At the vdW-DF-C09 level, Sc3Si5 in P-62m shows a volume of 16.6 Å³ per atom.

According to N12, V₃Ti₃C₂N₄ in #156 has a volume of 8.9 Å³ per atom.